We ran B3LYP-D4/C-PCM with no outer waters on aqueous [SnF2(OH)2(H2O)2] (octahedral, singlet) and found that its internuclear distance of the Sn–F bond is 1.993 angstrom, its r(Sn-OH) is 2.006 angstrom, its d_min(Sn–OH2) is 2.236 angstrom and its d_max(Sn–OH2) is 2.246 angstrom.